Task: estimate the DFT-r2SCAN result for the Al-H pair (Al_Si–H_i) in β-Si3N4 (P6_3/m, #176) (in its lowest form at each charge) (remark: the pair may not be bound; not checked against measurements).
Answer: lowest principal value of the elastic dipole (positive if it expands the crystal) (charge -2, Fermi level at the valence band top) 11.3 eV, middle principal value of the elastic dipole (positive if it expands the crystal) (charge -2, Fermi level at the valence band top) 12.5 eV and highest principal value of the elastic dipole (positive if it expands the crystal) (charge -2, Fermi level at the valence band top) 19.6 eV

Q: What does HSE06 on r2SCAN+rVV10 geometries give for ZrO2:(Nb,N) in the polar Pca2₁ phase, 12.5% cation-site Nb and 6.25% anion-site N (stress-free, one quasi-random Zr28Nb4O60N4 cell, uniform polarization reversal through the tetragonal structure) (remark: the tetragonal structure is distorted)?
A: The calculated band gap (at the transition state) is 4.06 eV.

Task: estimate the DFT-r2SCAN result for an O atom (bonded to 2 Ga and 1 Zn at 1.84 to 1.90 Å) in amorphous In-Ga-Zn oxide (In:Ga:Zn = 1:3:2) (defect-free, quenched sample 1) (remark: such values missed their lab check; a learned potential made the glass).
Answer: quadrupole coupling C_Q of ¹⁷O 5.25 MHz and field-gradient asymmetry η 0.38

Q: What does ωB97M-V//ωB97X-D3(BJ) give for the gas-phase reaction MoOCl4 + H2O2 → MoO(OOH)Cl3 + HCl (remark: this method missed its lab check on activation energies)?
A: The activation enthalpy at 298 K (from separated reactants, singlet path) is 21.6 kJ/mol.

Task: estimate the transition-state theory on r2SCAN+rVV10 result for bis(ethylcyclopentadienyl)ruthenium adsorbed on a full inhibitor layer of benzotriazole (bound by benzotriazole + OH* → C6H4N3* + H2O; 2.1 per nm²), less one molecule per cell, on amorphous SiO2 with 4.1 OH/nm² (1.45 nm² cell) (remark: not checked against measurements; a better pose may have been missed; one patch of a glass that a learned potential made; the reference layer relaxed to a lower form; the slab has a lower form; with estimated vibrations).
Answer: Arrhenius activation energy of molecular desorption (250 °C) 0.77 eV, log10 of the prefactor of molecular desorption in s⁻¹ (250 °C) 18.2, log10 of the rate constant of molecular desorption in s⁻¹ (150 °C) 9.1, log10 of the rate constant of molecular desorption in s⁻¹ (250 °C) 10.9 and log10 of the rate constant of molecular desorption in s⁻¹ (350 °C) 12.0

Task: estimate the DD-PBE0 on HSE06 geometries result for the N-N pair (NO–NO) in corundum (Al2O3) (charge +1, spin 1/2, about C1 symmetry, nucleus: Al with 5 O at 1.84 to 1.99 Å and 1 N at 1.93 Å, 1.93 Å from the atom with the most spin).
Answer: net spin on the atom (in its Voronoi cell) 0.001 electrons

Task: estimate the DFT (LDA) result for Ca3Ti2O7 (Ruddlesden-Popper) ((001) film at 0% biaxial strain, space group Cmc21, the ideal Ruddlesden-Popper cell's axes a ≤ b) (remark: not checked against measurements).
Answer: mean polar displacement of Ti along a 0.038 Å, mean polar displacement of Ti along b 0.038 Å and mean polar displacement of Ti along c 0.000 Å

Task: estimate the transition-state theory on HSE06-D3(BJ)//r2SCAN+rVV10 with a CCSD(T) cluster correction result for the reaction Si-H* + BCl3 → Si-BCl2* + HCl (ligand exchange on a hydrogen-ended surface) on Si(111) slab whose topmost Si atoms each carry one H (1.15 nm² cell) (remark: not checked against measurements).
Answer: log10 of the rate of crossing the barrier in s⁻¹ (from the gas at 1 Torr, per free site, 100 °C) -19.1, log10 of the rate of crossing the barrier in s⁻¹ (from the gas at 1 Torr, per free site, 200 °C) -14.6, log10 of the rate of crossing the barrier in s⁻¹ (from the gas at 1 Torr, per free site, 300 °C) -11.7, log10 of the rate of crossing the barrier in s⁻¹ (from the gas at 1 Torr, per free site, 400 °C) -9.6, log10 of the rate constant of crossing the barrier in s⁻¹ (from the adsorbed state, 100 °C) -11.9 and log10 of the rate constant of crossing the barrier in s⁻¹ (from the adsorbed state, 200 °C) -6.8

Q: What does r2SCAN ΔSCF on r2SCAN+rVV10 geometries give for an N atom (bonded to 2 H and N, and to Hf of the surface) of intact adsorbed N2H4 on amorphous HfO2 with 6.7 OH groups/nm² (coverage 0.84 per nm²) (remark: not checked against measurements; one small patch, and a learned potential made the glass)?
A: The core-level N 1s binding-energy shift (relative to N bonded to 2 H and N in gaseous N2H4) is -0.03 eV, the initial-state part of the N 1s shift (relative to N bonded to 2 H and N in gaseous N2H4) is 1.73 eV and the final-state (screening) part of the N 1s shift (relative to N bonded to 2 H and N in gaseous N2H4) is -1.76 eV.

Q: What does RPBE on r2SCAN geometries give for one impact of a neutral 50 eV Ar atom on bare Cu(111) (incident along the normal, aimed at a point 0.1 Å from the highest Cu atom, on a line that passes 0.10 Å from Cu at the top and 1.36 Å from Cu 2.1 Å below the top, slab at 0 K, at the moment of the greatest force on the projectile) (remark: not checked against measurements; one trajectory, not a mean)?
A: The potential energy (relative to the slab at rest and the projectile far away) is 32.81 eV.

Task: estimate the DFT (LDA) result for polar o-ZrO2 with 3.12% of the cations replaced by Sr and 1.56% of the O sites left vacant as compensation ((111) film at +1% biaxial strain, one quasi-random Zr31SrO63 cell, lowest unconstrained path found for polarization reversal in 32 formula units) (remark: not checked against measurements).
Answer: switching barrier 19.8 meV per formula unit

Task: estimate the LAK on r2SCAN geometries result for an O atom (bonded to 1 In, 1 Ga and 1 Zn at 1.79 to 2.10 Å) in low-density a-InGaZnO4 (ρ = 5.53 g/cm³) (defect-free, quenched sample 8) (remark: such values missed their lab check; a learned potential made the glass).
Answer: quadrupole coupling C_Q of ¹⁷O 3.70 MHz

Q: What does ωB97M-V//ωB97X-D3(BJ) give for the gas-phase dissociative ionization e⁻ + TiCl2(NEt2) → TiCl(NEt2) + Cl⁺ + 2 e⁻ (remark: not checked against measurements)?
A: The thermochemical threshold energy at 0 K is 17.74 eV.

Task: estimate the ωB97M-V/SMD//B3LYP-D4 result for the intermediate formed during Al–N scission of the AlN model cluster Al(OH)2(H2O)-NHAl(OH)2(H2O) by aqueous H3PO4 (3 further explicit waters, etchant at 1 mol/L, a path on which the metal first binds the new group; at this point: with the bond whole and a new group other than water on the metal).
Answer: Al-N Wiberg bond order (bond to the leaving group) 0.45, intrinsic atomic orbital charge on the central Al 1.48 e and intrinsic atomic orbital charge on the leaving N -1.05 e

Task: estimate the LAK on r2SCAN geometries result for an O atom (bonded to 3 In; 3.40 Å from the defect) at interstitial H (charge +1; as a hydroxyl; nearest metals Zn at 2.3 Å, In at 2.6 Å, In at 2.7 Å, In at 2.8 Å and In at 2.8 Å) in amorphous indium zinc oxide with an atomic In:Zn ratio of 2:1 (remark: such values missed their lab check; a learned potential made the glass).
Answer: quadrupole coupling C_Q of ¹⁷O 4.39 MHz

Task: estimate the r2SCAN+rVV10//rev-vdW-DF2 result for Mo((CH3)3CNH)((CH3)3CN)(NH3) adsorbed on Mo/N-terminated β-Mo2N(001) (remark: the same calculation in rev-vdW-DF2 missed its lab check; the program warned about an electronic state).
Answer: formation energy (against Mo(s), CH4(g), NH3(g) and H2(g)) 2.84 eV

Q: What does CCSD(T)//ωB97X-D3(BJ) give for the gas-phase dissociative electron attachment e⁻ + Ga(MeCp) → Ga + MeCp⁻ (remark: not checked against measurements)?
A: The thermochemical threshold energy at 0 K is 1.93 eV.

Q: What does r2SCAN+rVV10 give for a 4-atom Ni cluster on a free monolayer of MoS2, with one top S in 16 missing (unreacted with the surface) (remark: this method missed its lab check)?
A: The energy of the heaped or upright form less the flat-lying form is -0.11 eV.

Q: What does ωB97M-V//r2SCAN+rVV10 give for the reaction GaH(g) → GaH* (adsorption of a growth species) on H-covered GaN(0001) surface (H on three top atoms in four, 1.05 nm² cell) (remark: not checked against measurements)?
A: The adsorption energy (negative if bound) is -2.16 eV.

Q: What does CCSD(T)//ωB97X-D3(BJ) give for the IrCl(CO)⁻ + CO⁺ ion-pair channel of gas-phase IrCl(CO)2 under electron impact (remark: not checked against measurements)?
A: The thermochemical threshold energy at 0 K is 13.18 eV.

Q: What does r2SCAN-D4/SMD//B3LYP-D4 with no outer waters give for the aqueous conversion of [In(C2O4)(OH)(H2O)3] (octahedral, singlet, ligand bound by 2 carboxyl O) to [In(C2O4)(OH)(H2O)4] (pentagonal bipyramidal, singlet, ligand bound by 2 carboxyl O) (balanced by liquid water; ligand, in any protonation state: oxalate) (remark: not checked against measurements)?
A: The standard Gibbs energy change at 25 °C is 11.8 kJ/mol.

Task: estimate the transition-state theory on r2SCAN-D4//PBE0-D3(BJ) result for the gas-phase reaction Ti(NEtMe)4 + H2 → TiH(NEtMe)3 + HNEtMe (remark: not checked against measurements).
Answer: log10 of the rate per molecule in s⁻¹ under 100 Pa of the co-reactant (200 °C) -9.3, log10 of the rate per molecule in s⁻¹ under 100 Pa of the co-reactant (300 °C) -7.2 and log10 of the rate per molecule in s⁻¹ under 100 Pa of the co-reactant (400 °C) -5.7

Q: What does r2SCAN+rVV10 give for the reaction Si-C + H2 → Si-H + H-C of one molecule with one Si-C bond in Si32C16O48H32 supercell representing OSG (SiCOH) with one CH2 bridge per three oxygen bridges (at one 1.88 Å bond picked for a low transition state, with the attacked Si bonded to 1 O and 3 C, and the leaving C to 2 H and 2 Si at angles of 107°, 108° and 117° to the bond) (remark: not checked against measurements; the glass is a bond-switching model)?
A: The energy of the molecule beside the bond before it reacts (relative to the free gas and the empty glass) is -0.01 eV.

Q: What does harmonic transition-state theory on rev-vdW-DF2 give for the reaction cyclo[C(CH2CH3)(SiI3)CHCHCHCH]* → (EtCp)* + SiI3* on Ni-terminated δ-Ni2Si(100) (axes b < a < c) (remark: this method missed its lab check on barriers; the path may rise further; only an estimate, as no saddle converged; further bonds break past the saddle)?
A: The log10 of the forward rate constant in s⁻¹ (200 °C) is 9.5, the log10 of the forward rate constant in s⁻¹ (300 °C) is 9.9, the log10 of the forward rate constant in s⁻¹ (400 °C) is 10.3, the log10 of the backward rate constant in s⁻¹ (300 °C, per site at unit coverages) is -12.3 and the log10 of the reaction probability per collision from the gas (300 °C) is 0.0.

Q: What does ωB97M-V/SMD//B3LYP-D4 with 12 explicit outer waters plus a DLPNO-CCSD(T) correction found without them give for the reaction [B(OH)3] + C2H4O2 ⇌ [B(C2H3O2)(OH)2] + H2O in aqueous solution (ligand, in any protonation state: acetate) (remark: not checked against measurements, and ωB97M-V/SMD's mean absolute error on binding constants is 1.8 log units)?
A: The log10 of the equilibrium constant at 25 °C is -4.6.

Task: estimate the rev-vdW-DF2 result for SiCl2SiCl3(ads) → SiCl3(ads) + SiCl2(ads) on C49-TiSi2(021) (Si termination, a < c < b).
Answer: Si-Si distance in the transition state (breaking bond) 2.71 Å, magnitude of the transition state's imaginary frequency (rigid slab) 79 cm-1, net Bader charge on the adsorbate in the transition state -0.56 e and zero-point correction to the forward barrier -0.03 eV

Task: estimate the r2SCAN+rVV10 result for the reaction Si-CH3 + HF → Si-F + CH4 of one molecule with one Si-CH3 bond in amorphous hydrogenated silicon carbonitride (a-SiCN:H) containing 39 at.% hydrogen (Si36N22C28H54 model) (at one 1.85 Å bond picked for a low product, with the attacked Si bonded to 2 N and 2 C, and the leaving C to 3 H and 1 Si at angles of 108°, 110° and 114° to the bond) (remark: this method missed its lab check on reaction energies; the glass is a bond-switching model).
Answer: free energy of reaction (each gas at 1 bar, with the by-product removed to the gas, 25 °C) -2.23 eV, free energy of reaction (each gas at 1 bar, with the by-product removed to the gas, 400 °C) -2.24 eV and free energy of reaction (each gas at 1 bar, with the by-product removed to the gas, 900 °C) -2.23 eV

Q: What does r2SCAN on r2SCAN+rVV10 geometries give for V-doped 2H-WSe2 (P63/mmc) with 3.12% of W sites substituted (5.0×10²⁰ cm⁻³) (bulk layered crystal, periodic array of neutral dopants, at the undoped r2SCAN+rVV10 lattice, no spin-orbit coupling) (remark: not checked against measurements)?
A: The dopant scattering potential for holes (rms matrix element times cell volume, between states 0.95 Å⁻¹ apart and 0.27 eV from the band edge) is 47 eV Å³.

Task: estimate the ωB97M-V/SMD//B3LYP-D4 with no outer waters result for aqueous [Bi(C6H5N3)(H2O)8]³⁺ (tricapped trigonal prismatic, singlet, ligand bound by 1 ring N, protonated at ring N; ligand, in any protonation state: benzotriazole).
Answer: Wiberg bond order from Bi to the ligand's ring N 0.29, lowest Wiberg bond order from Bi to water 0.17 and highest Wiberg bond order from Bi to water 0.23

Task: estimate the r2SCAN+rVV10 result for polar o-HfO2 with 6.25% of the cations replaced by Gd and 1.56% of the O sites left vacant as compensation (stress-free, one quasi-random Hf30Gd2O63 cell).
Answer: volume per cation site 33.56 Å³ and mean polar displacement of the anions from their fluorite sites 0.274 Å

Task: estimate the DFT-PBEsol result for wurtzite AlN with B on 12.5% of the cation sites and Gd on 12.5% of the cation sites (stress-free, one quasi-random Al36B6Gd6N48 cell, single domain) (remark: not checked against measurements).
Answer: piezoelectric constant e33 1.56 C/m², piezoelectric constant e31 -0.62 C/m², piezoelectric constant e15 -0.48 C/m² and piezoelectric constant e31,f of a clamped film -1.33 C/m²

Task: estimate the transition-state theory on rev-vdW-DF2//r2SCAN+rVV10 result for the reaction Ru(CO)3(tmm·H)* + H2 → RuH(CO)3(tmm·H)* + H* (with that H on an atom that held the fragment, and then RuC7H8O3 leaves to the gas) on OH-terminated a-TiO2 (4.1 groups/nm²) following O–H* + Ru(tmm)(CO)3(g) → O–Ru(CO)3(tmm·H)* (1.46 nm² cell, gas at 10 Pa) (remark: not checked against measurements; a lower path may exist; an upper limit; one patch of a glass that a learned potential made).
Answer: log10 of the net rate per site in s⁻¹, ignoring competing reactions (150 °C) -11.3, log10 of the net rate per site in s⁻¹, ignoring competing reactions (250 °C) -8.5, log10 of the net rate per site in s⁻¹, ignoring competing reactions (350 °C) -6.6 and log10 of the net rate per site in s⁻¹, ignoring competing reactions (450 °C) -5.2